DFT results

| Crystal | Symmetry | Theory | Calculated band gap [eV] |
|---|---|---|---|
| trigonal NiPt3O8 | P-3m1 | r2SCAN | 0.84 |